We ran HISS on Zr4Ni8AlGaSb2 [C2/m] and found that its calculated band gap is 0.00 eV.
We ran HSE06 on tetragonal MnRbP [No. 129] and found that its calculated band gap is 0.00 eV.